amorphous multicomponent oxide with In, Ga and Zn cations in a mole ratio of 1:2:1, O atom (bonded to 3 Ga; 2.59 Å from the defect) at an O vacancy (charge 0; the missing O was bonded to 3 Ga; nearest metals Ga at 1.6 Å, Ga at 1.6 Å, Ga at 2.4 Å, Ga at 3.2 Å and Zn at 3.4 Å) | HSE06 on r²SCAN geometries (remark: such values missed their lab check; a learned potential made the glass) | ¹⁷O quadrupole coupling C_Q (eQV_zz/h): 5.10 MHz
amorphous-phase InGaZnO4, O atom (bonded to 2 In and 2 Zn; to 2 In and 1 Zn without the defect; 3.14 Å from the defect) at an O vacancy holding one H (charge +1; as H on metal; the missing O was bonded to 1 In, 1 Ga and 1 Zn; nearest metals In at 1.9 Å, Ga at 2.3 Å, Zn at 2.4 Å, In at 2.8 Å and In at 3.4 Å) | HSE06 on r²SCAN geometries (remark: such values missed their lab check; a learned potential made the glass) | ¹⁷O quadrupole coupling C_Q (eQV_zz/h): 2.23 MHz